LDA run on monoclinic Pt3Ni5Si8 (Pm), manganese dopant on a nickel site (site 5 of 5), substituted fraction x = 1/10 finished: DOS within ~0.4 eV of E_F = 0.313 states/eV per atom
r2SCAN run on Ta2Nb3N5 (P-6m2), neutral N vacancy (site 3 of 3), 40-atom cell finished: DOS within ~0.4 eV of E_F = 0.169 states/eV per atom
r2SCAN run on trigonal GeSi3C3Sn (P3m1), nitrogen dopant on a carbon site (next to 3 Si and 1 Sn), 16.7% N substitution finished: DOS within ~0.4 eV of E_F = 0.154 states/eV per atom
PBE+D3(BJ) run on trigonal TaMoS2Se2 (P3m1), tellurium dopant on a selenium site (next to 3 Mo), substituted fraction x = 1/8 (remark: doubtful) finished: DOS within ~0.4 eV of E_F = 0.365 states/eV per atom